Calculated properties

Heusler Pd$_2$TiSn, (211)-oriented surface by DFT (PBEsol) → surface energy 1.55 J/m2
Co3NiPt4 [P4/mmm], (101) surface by DFT (r2SCAN) → surface energy 2.13 J/m2
TiCrGe [P-62m, #189], (20-21)-oriented surface by DFT (r2SCAN) → surface energy 1.91 J/m2
copper antimony diselenide [Cmc2$_1$, #36], (100)-oriented surface by DFT (r2SCAN) → surface energy 0.23 J/m2
iron ditelluride [Pa-3, #205], (111)-oriented surface by r²SCAN+rVV10 → surface energy 0.65 J/m2
TiW$_4$Si$_3$ [I4/mcm, #140], (211)-oriented surface by DFT (r2SCAN) → surface energy 2.38 J/m2
Cs2AuSn [I-42m], (110) surface by DFT (r2SCAN) → surface energy 0.09 J/m2
Lu$_3$RhO$_6$ [P2$_1$/c, #14], (011)-oriented surface by r²SCAN+rVV10 → surface energy 2.00 J/m2
Mn$_2$Tl$_3$As$_2$ [I4/mmm, #139], (001)-oriented surface by DFT (r2SCAN) → surface energy 0.21 J/m2
LuTaRu4Sn2 [P4/mmm], (113) surface by DFT (r2SCAN) → surface energy 2.19 J/m2
HgSn$_2$As$_2$ [P-3m1, #164], (10-10)-oriented surface by r²SCAN+rVV10 → surface energy 0.39 J/m2
NaSbF6 [Ia-3], (321) surface by DFT (r2SCAN) → surface energy 0.21 J/m2
Mn$_2$FeO$_3$ [Ibam, #72], (110)-oriented surface by DFT (r2SCAN) → surface energy 0.80 J/m2
MgTi4V7O16 [R-3m], (10-11) surface by r²SCAN+U → surface energy 1.59 J/m2
PbHg2F6 [Cmce], (111) surface by DFT (r2SCAN) (remark: perhaps lowered by a distortion) → surface energy 0.28 J/m2
MnCo$_3$ [Immm, #71], (015)-oriented surface by DFT (r2SCAN) → surface energy 2.58 J/m2